First-principles data

formula & space group & case & theory & remark & result \\
\hline
Na at an Cu site in a-Cu50Ta50 & - & site average & RPBE on r2SCAN geometries & the same calculation in r2SCAN missed its lab check; a learned potential made the glass; only 1 site gave a value; sites were chosen for an easy hop of the host's atom & Q − Q_self for the vacancy hop, with Cu as the self-diffusing atom (barrier difference less binding) -0.56 eV \\
adsorbate-free Ru (0001) facet & - & surface Ru atom (bonded to 9 Ru, and to S of the adsorbate; level with the adsorbate-free surface's top heavy atom) beside reacted MeSO3H (split into CH3O2S (on Ru) and OH (on Ru)), surface coverage 0.99 nm⁻² & PBEsol ΔSCF on r2SCAN+rVV10 geometries & its lab check passed, but had no case like this; other products may be lower & Ru 3d5/2 core-electron binding energy (CEBE) from EF on a scale anchored to one measured line 279.71 eV; Ru 3d5/2 chemical shift referenced to the substrate's own Ru 3d5/2 line -0.28 eV \\
non-crystalline Si3N4 & - & one Kr atom, lowest-energy site in one cell, centered 2.53 Å from the nearest atom of the pristine glass, shortest contact Kr–N 2.70 Å & r2SCAN on r2SCAN+rVV10 geometries & not checked against measurements; a learned potential made the glass & gas insertion energy E_ins (w.r.t. the free gas, negative for binding) 2.26 eV \\
tetragonal SnO2 (P42/mnm) with 4.17% of the Sn atoms replaced by Zr (1.1×10²¹ cm⁻³) & - & neutral dopants on a regular lattice, r2SCAN cell of the dopant-free crystal, SOC off & r²SCAN & not checked against measurements & average energy above the valence band maximum of the Zr d level in the conduction band 5.18 eV; E_min − E_VBM for the Zr d level in the conduction band 4.35 eV; upper edge of the Zr d level in the conduction band relative to the VBM 5.67 eV; occupancy of the Zr d level in the conduction band 0.0 %; Zr site-projected character of the CB-resonant Zr d state 56 % \\
InGaZnO4 (IGZO) & P2/m & Zn_In, ordered cation sublattice, most stable configuration taken separately for each charge state & HSE & the supercell may bias an open shell's anisotropy; not checked against measurements & slope of defect formation energy vs. (001) biaxial tensile strain, charge state +1, Fermi level at VBM 86 meV/%; dE^f/dε under [100] uniaxial tension, charge state +1, EF = EV 42 meV/% \\
tungsten interstitial in amorphous TaN & - & starting positions at the largest voids, after relaxation, mean over sites & PBEsol on r2SCAN geometries & not checked against measurements; a learned potential made the glass; the glass settled further at some sites & solution energy referenced to bulk W 0.78 eV \\
unsupported (11-20) slab of corundum-type α-Al2O3 (space group R-3c) containing 6 cation layers & - & planes indexed using lattice constants 4.8, 4.8, 13.0 Å, after adsorption of 1 NH3 on each face of the 36 Å² cell & LDA on r2SCAN+rVV10 geometries & not checked against measurements; sensitive to the arrangement of H & unsigned vacuum potential jump ΔV_vac between opposite faces 0.00 eV \\
TaN (tantalum nitride) & P-6m2 & Cu_N, chemical potentials bounded by the elemental phases or spontaneous vacancy formation, competing compounds not considered & PBEsol on r2SCAN geometries & not checked against measurements; may not be converged with the cell's size & solution energy of Cu under Ta-rich conditions, relative to bulk Cu 6.14 eV; solution energy of Cu under N-rich conditions, relative to bulk Cu 8.81 eV \\
isolated neutral H–Co atom pair & - & lowest electronic state found, relative to the separated-atom limit & scalar-relativistic CCSD(T) & not checked against measurements; less sure, as one determinant describes the pair poorly & interatomic potential at 1.1 Å 0.129 eV \\
C diffusion along the coincidence interface of Rh(111) with β-Si3N4(0001) & - & coincidence-site match of 25:3 surface cells, θ = 30°, Si3N4 strain 2%, 2% & RPBE & the same calculation in r2SCAN missed its lab check; an idealized interface & diffusion activation energy along [-101], including any defect formation 1.55 eV; diffusion activation energy along [1-21], including any defect formation 1.55 eV; activation energy in the easiest direction minus the bulk value 0.01 eV; effective boundary activation energy with segregation, Qgb + E_seg, minus the bulk activation energy (lowest-Q direction) -0.86 eV \\
neutral hydrolysis of the Si-O bond in the silicon oxynitride cluster model SiF3-OSi(NH2)3 in water & - & associative mechanism, in pure water, 3 extra water molecules treated explicitly & ωB97M-V/SMD//B3LYP-D4 & this method missed its lab check & complexation free energy at 25 °C (reactant complex minus separated reactants) 20.8 kJ/mol; Gibbs energy of activation Δ‡G for TS1 measured from the isolated reactants (formation of the Si-O bond, 25 °C) 21.6 kJ/mol; ΔG of the first intermediate (adduct) vs. separated reactants at 25 °C 9.1 kJ/mol; free energy at 25 °C of the second activated complex (2 hydrogen transfers) relative to the sum of the individual reactant free energies 15.4 kJ/mol; free energy of intermediate 2 (an adduct) with respect to the isolated reactants at 25 °C -29.7 kJ/mol; G_rel of the 3rd TS (H transfer, T = 25 °C, zero at separated reactants) 26.9 kJ/mol \\
the gas-phase protolysis Ru(EtCp)2 + CH3OH → Ru(CH3O)(EtCp) + EtCpH & - & EtCpH: 1-ethylcyclopentadiene & transition-state theory with Eckart tunneling on ωB97M-V//ωB97X-D3(BJ) & this method missed its lab check on rates & common logarithm of the limiting high-pressure reaction probability per collision at 100 °C -33.9; common logarithm of the limiting high-pressure reaction probability per collision at 200 °C -27.2; common logarithm of the limiting high-pressure reaction probability per collision at 300 °C -23.3; common logarithm of the limiting high-pressure reaction probability per collision at 400 °C -20.6 \\
rutile (titanium dioxide) & - & H_i-H_i, net charge 0, spin quantum number 1, approx. C1 local symmetry & DD-PBE0 on HSE06 geometries & - & total net spin on hydrogen atoms 0.00 electrons; total net spin on oxygen atoms 0.07 electrons; total net spin on titanium atoms 1.93 electrons \\
baddeleyite-type hafnium oxide & - & H_i-N_i, charge -1, spin 1/2, about C1 symmetry, nucleus: H with 1 N at 1.01 Å and 2 Hf at 2.45 to 2.51 Å, part of the defect, 1.01 Å from the atom with the most spin & HSE & this charge is never the stable one & ¹H Fermi contact coupling -36.8 MHz; ¹H anisotropic hyperfine constant b (A∥ = a + 2b) 21.1 MHz; Voronoi atomic spin population ρ 0.022 electrons; l = 0 projected spin population in the atom's PAW sphere -0.009 electrons; site-projected net spin of p character (PAW sphere) 0.005 electrons \\
a-Ga-Zn-O (cation ratio Ga:Zn = 2:1) & - & O atom (bonded to 2 Ga and 1 Zn; 3.95 Å from the defect) at an O vacancy holding one H (charge -1; as H on metal; the missing O was bonded to 2 Ga and 1 Zn; nearest metals Ga at 1.4 Å, Zn at 1.5 Å, Ga at 2.1 Å, Zn at 3.1 Å and Ga at 3.3 Å) & r²SCAN & such values missed their lab check; a learned potential made the glass; metals trap two of the electrons, and in HSE06 such forms are almost never as stable as charge +1 & ¹⁷O quadrupolar coupling constant C_Q 5.98 MHz; η (EFG) 0.60 \\
bare Si(100), with buckled dimers (p(2×2)) & - & Zr atom (bonded to 3 N and 5 C, and to Si of the surface) of intact adsorbed ZrCp(NMe2)3, coverage 0.85 per nm² & r2SCAN ΔSCF on r2SCAN+rVV10 geometries & not checked against measurements; partly dissociated, with a bond stretched by over 18%; less sure for a transition metal in a compound & initial-state part of the Zr 3d5/2 shift (relative to Zr bonded to 3 N and 5 C in gaseous ZrCp(NMe2)3) 3.04 eV \\